Au2Eu [Imma, orthorhombic]
functional: r2SCAN meta-GGA
maximum ρλ over the transport axes: 26.8 ×10⁻¹⁶ Ω m²
transport spin polarization: -23 %

AlAuSn [P4/nmm, tetragonal]
functional: r2SCAN meta-GGA
volume per atom: 21 Å³ per atom